DFT results

When a neutral missing iridium atom (4-fold site) in yttrium iridium platinum silicide Y2Ir3PtSi4 (P-4m2, tetragonal) (30-atom cell) is calculated with PBEsol, the density of states N(E) averaged over approximately E_F ± 0.4 eV is 0.472 states/eV per atom.
We ran MACE-MPA-0+D3(BJ) (machine-learned potential) on As2Ga3In3P2Sb2 (C2, monoclinic) and found that its formation energy from the elements is -0.17 eV per atom.
When a thin film exposing the (110) face of strontium palladium germanide Sr3Pd2Ge4 (about 8 Å thick (on the ordered crystal's own axes)) is calculated with r²SCAN, the electron work function is 3.35 eV.
When a neutral oxygen interstitial in yttrium ruthenium iodide Y6RuI10 (P-1, triclinic) (34-atom cell, from the pure elements) is calculated with HSE06 (remark: doubtful: the cells may be in different spin or electronic states, so their differences needn't come from the stated change), the E_f is -4.91 eV.
When a neutral Al vacancy in Y3Cu2Al (P4/mmm) (24-atom cell) is calculated with HSE06, the density of states N(E) averaged over approximately E_F ± 0.4 eV is 0.592 states/eV per atom.
We ran GAM on ordered Hg0.5Zn0.5SnSb2 (I-4, tetragonal) and found that its calculated energy gap between occupied and unoccupied states is 0.000 eV.
We ran PBEsol on a neutral missing yttrium atom in Ba-Y-Ru compound BaY3Ru (P63/mmc, hexagonal) (30-atom cell) and found that its density of states N(E) averaged over approximately E_F ± 0.4 eV is 0.963 states/eV per atom.
When the (100) surface of Sc-Ni-Cu compound ScNiCu (Cmcm, orthorhombic) (3.9 Å film) is calculated with PBEsol, the surface energy σ is 1.81 J/m².
When the (001) surface of Sr-Sn compound Sr2Sn (Pnma, orthorhombic) (15.0 Å film) is calculated with r2SCAN+D3(BJ), the electron affinity (EA) is 2.24 eV.
We ran PBEsol on germanium on the aluminum site in Ni-Cu-Al compound NiCu2Al (I4/mmm, tetragonal) (20% Ge) and found that its density of states N(E) averaged over approximately E_F ± 0.4 eV is 0.424 states/eV per atom.
When gold on the silver site (next to 5 Ag and 7 Pt) in Pt-Ag compound Pt7Ag5 (P2/m, monoclinic) (1 in 10) is calculated with MACE-MPA-0 (machine-learned potential), the substitution energy is -0.03 eV.
When a two-dimensional (2D) nanosheet of GeInS3 (P-31m, trigonal) (2 layers) is calculated with HSE06+D3, the cleaving energy is 0.21 J/m².
When a neutral missing aluminum atom in magnesium platinum aluminum silicide Mg2Pt4AlSi3 (P-4m2, tetragonal) (40-atom cell, from the pure elements) is calculated with SCAN+rVV10 (remark: doubtful: it includes the strain energy of another functional's geometry), the E_f is 2.05 eV.
We ran PBEsol on a neutral missing tin atom in palladium tin telluride Pd6Sn2Te (P-62m, hexagonal) (27-atom cell, from the pure elements) (remark: doubtful) and found that its E_f is 2.32 eV.
We ran revTPSS on gallium on the silicon site (5-fold site) in strontium palladium zinc silicide Sr2Pd4ZnSi3 (P-4m2, tetragonal) (16.7% Ga) and found that its density of states N(E) averaged over approximately E_F ± 0.4 eV is 0.510 states/eV per atom.
We ran MS1 on ordered AgGe0.5Si0.5Te2 (Fmm2, orthorhombic) and found that its calculated energy gap between occupied and unoccupied states is 0.098 eV.